DFT results

| compound | space group | system | method | remark | result |
|---|---|---|---|---|---|
| Hf1 Pt1 S4 | P2/m | - | PBE+D3(BJ) | doubtful: the cell's symmetry or starting geometry may have kept it from a lower structure | electron effective mass m* 0.43 mₑ |
| c-BAs | - | (110) surface plane, 8.5 Å slab | DFT-PBE | - | ionization potential (IP) 5.19 eV |
| Ga1 In1 O6 Sc2 | P3̄m1 | Ga_Sc⁰, relative to the pure elements, supercell of 30 atoms | SevenNet-l3i5 (machine-learned potential) | - | formation energy E_f 3.62 eV |
| Au1 Be1 Sb1 | Cmc2₁ | V_Au⁰, relative to the pure elements, supercell of 24 atoms | MS2 | doubtful: it includes the strain energy of another functional's geometry | formation energy E_f 0.18 eV |
| C4 Si3 V1 | P3m1 | Vac_C⁰ (site 2 of 4), 32 atoms per supercell | DFT (r2SCAN) | - | density of states N(E) averaged over approximately EF ± 0.4 eV 0.171 states/eV per atom; spin polarisation in the vicinity of the Fermi level 45.24 %; net spin magnetic moment per cell 4.447 μB; maximum local spin moment 1.581 μB |
| Nb | - | Hᵢ⁰, 32 atoms per supercell | DFT-PBE | doubtful | density of states N(E) averaged over approximately EF ± 0.4 eV 1.314 states/eV per atom |
| ordered Cu₂Sb₀.₇₅As₀.₂₅ | P4mm | V_Sb⁰ (site 2 of 3), 24 atoms per supercell | DFT-PBEsol | - | density of states N(E) averaged over approximately EF ± 0.4 eV 0.334 states/eV per atom |
| VNbN2 | Cmc21 | (110) surface, 7.9 Å film | DFT (LDA) | doubtful: it includes the strain energy of another functional's geometry | surface energy γ 3.45 J m⁻² |
| CoAgAl2 | P4/mmm | (110) surface, 8.2 Å film | DFT-PBE | - | average nearest-neighbor distance ⟨dNN⟩ 2.520 angstrom; vertical distance between the film's topmost and bottommost nuclei 6.295 angstrom; shortest interatomic distance 2.353 angstrom |
| Ag1 Li2 Sn1 | F4̄3m | (110) surface plane, 4.7 Å slab | DFT-PBEsol | doubtful: it includes the strain energy of another functional's geometry | surface energy γ 0.73 J m⁻² |
| F1 Mg1 N1 Zn1 | P6̄m2 | - | DFT-PBEsol | - | ΔHf -1.31 eV/atom |
| kochkarite (PbBi₄Te₇) | P3̄m1 | V_Te⁰ (site 3 of 4), relative to the pure elements, supercell of 36 atoms | PBE+D3(BJ) | - | formation energy E_f 1.86 eV |